| formula | space group | case | method | remark | result |
|---|---|---|---|---|---|
| B20 cobalt monosilicide | - | Au_Si defect, 1 in 16 | vdW-DF2 | doubtful: it includes the strain energy of another functional's geometry | substitution energy 2.2 eV |
| KGeTe3 | P-1, triclinic | Rb on the K site, 1/6 substitution | rev-vdW-DF2 | - | calculated widest gap in the density of states around E_F 0.783 eV; calculated HOMO-LUMO gap 0.783 eV |
| BiMnSe3 | P21/m, no. 11 | - | PBEsol | - | lattice constant a 5.984 Å; lattice parameter b 3.638 Å; c-axis length 10.59 Å; mass per unit volume 7.216 g/cc; mean distance to the closest neighbouring atom 2.589 Å; β (conventional cell) 91.47 deg |
| Co3Al | P-6m2, no. 187 | - | OFR2 | - | magnetic moment 1.1 Bohr magnetons per atom |
| SrIrCoO6 | P312, no. 149 | neutral O_i defect, 27-atom cell | HSE06 | - | total spin moment per cell 6 Bohr magnetons; highest spin moment of any atom 0.880 Bohr magnetons |
| WPt2Cu(110) surface | P4/mmm, no. 123 | 7.8 Å film | r2SCAN | - | workfunction 5.0 eV |
| Ru4FeAl5 | P4/mmm, no. 123 | - | PBEsol | - | magnetic moment 0.1 Bohr magnetons per atom |
| Ti2Nb | - | (001) slab, about 13 Å thick, with Zr for the outermost Ti | r2SCAN | - | workfunction 3.2 eV |
| 1T-titanium(IV) telluride | P-3m1, no. 164 | Zr_Ti defect, 1 in 9 | r2SCAN+D3(BJ)-ATM | - | substitution energy -0.5 eV |
| Ag2CuIn4(001) surface | C2/m, no. 12 | 10.8 Å film | HSE06 | doubtful | average DOS within approximately ±0.2 eV of the Fermi level 0.358 states/eV per atom |
| Sc5IrZn4 | P4/mmm, no. 123 | - | MACE-MPA-0 (machine-learned potential) | without LO-TO splitting | highest Γ-point phonon frequency 220 1/cm |
| TaMoC2 | P4/mmm, no. 123 | - | HSE06 | - | average DOS within approximately ±0.4 eV of the Fermi level 0.367 states/eV per atom |